{"compound": "Li₄CuAsF₃", "space_group": "P6/mmm, No. 191", "method": "revPBE", "density of states within about 0.2 eV of the Fermi level [states/eV per atom]": 0.455}
{"compound": "TiN", "space_group": "Fm-3m", "system": "on the lattice of HfN", "experiment": "unstrained TiN (Fm-3m): Young's modulus = 440 GPa; unstrained TiN (cubic, Fm-3m): shear modulus = 192 GPa, C11 = 625 GPa, C12 = 171 GPa", "method": "optB88-vdW", "density of states within about 0.2 eV of the Fermi level [states/eV per atom]": 0.584, "mean Fermi velocity [10⁵ m/s]": 5.445, "shear modulus (Hill average) [GPa]": 100.3, "Young's modulus (Hill average) [GPa]": 229.3, "elastic constant C11 [GPa]": 196.8, "elastic constant C12 [GPa]": 62.23}
{"compound": "Ti₂VS₂Se₄", "space_group": "P3m1, No. 156", "system": "uniaxial ε_[1-100] = +1.5%, ε⊥ = 0", "method": "PBE+D3(BJ)", "density of states within about 0.2 eV of the Fermi level [states/eV per atom]": 0.355, "spin polarisation near the Fermi level [%]": 26.37, "largest spin moment on one atom [μB]": 1.053, "energy relative to the unstrained cell [meV/atom]": 1.341, "uniaxial stress, positive in tension [GPa]": 1.758}
{"compound": "Sr2RuTiO6", "space_group": "P4/mmm", "system": "at 8 GPa", "method": "DFT (r2SCAN)", "density of states within about 0.2 eV of the Fermi level [states/eV per atom]": 0.126}
{"compound": "W₂Ta₃", "space_group": "Fmmm, No. 69", "system": "uniaxial ε_[100] = -3%, ε⊥ = 0", "method": "DFT (r2SCAN)", "density of states within about 0.2 eV of the Fermi level [states/eV per atom]": 0.790, "energy relative to the unstrained cell [meV/atom]": 19.70, "uniaxial stress, positive in tension [GPa]": -12.77}
{"compound": "CuSe₃", "space_group": "P4/mmm, No. 123", "method": "r2SCAN+D3(BJ)", "remark": "doubtful", "density of states within about 0.2 eV of the Fermi level [states/eV per atom]": 0.341, "mean Fermi velocity [10⁵ m/s]": 12.40}
{"compound": "TiCo₂Ni", "space_group": "P4/mmm, No. 123", "system": "+0.8% equibiaxial strain in (100)", "method": "DFT (LDA)", "density of states within about 0.2 eV of the Fermi level [states/eV per atom]": 1.094, "mean Fermi velocity [10⁵ m/s]": 2.219, "spin polarisation near the Fermi level [%]": -30.89, "largest spin moment on one atom [μB]": 0.751}
{"compound": "LuFe₂B₂C", "space_group": "I4/mmm, No. 139", "method": "DFT-PBEsol", "density of states within about 0.2 eV of the Fermi level [states/eV per atom]": 0.456, "spin polarisation near the Fermi level [%]": -59.69, "largest spin moment on one atom [μB]": 1.611, "Drude plasma energy (mean over directions) [eV]": 3.959, "Drude plasma energy (in the basal plane) [eV]": 3.932, "Drude plasma energy (along c) [eV]": 4.013}